Simulation summary

## hydroxylated monoclinic HfO2(-111), with 2.3 terminal OH and 2.3 bridging OH per nm², recoil ejection of Hf from the surface, kick along the outward normal to the Hf atom, which has 6 Hf-O bonds to the surface and lies 2.28 Å below the highest atom, 1.31 nm² cell at 0 K, one trajectory after a recoil of 22.24 eV, the departing fragment being the kicked atoms with any ligands that hung on them, less any that have broken away
r2SCAN molecular dynamics results
remark: may be off, as the trajectory didn't conserve energy well
force opposing the fragment's departure at 109.3 fs: 2.80 eV/Å
force opposing the fragment's departure at 136.3 fs: 1.12 eV/Å
force opposing the fragment's departure at 167.8 fs: -0.24 eV/Å
force opposing the fragment's departure at 200.17 fs: -0.97 eV/Å
force opposing the fragment's departure at 234.15 fs: 1.72 eV/Å
force opposing the fragment's departure at 273.15 fs: -1.51 eV/Å